* Bi₄SeS₅ (No. 6): PBE+D3(BJ) formation energy -0.5 eV atom⁻¹
* Sn₂PbBaF₈ (No. 12): rev-vdW-DF2 formation energy -2.8 eV atom⁻¹
* Pd₃Ir₂ (No. 71): GGA-PBE (remark: doubtful: it includes the strain energy of another functional's geometry) formation energy 0.2 eV atom⁻¹
* InSc2GaAl2N6 (Cm): r²SCAN (remark: doubtful: it includes the strain energy of another functional's geometry) formation energy -1.2 eV atom⁻¹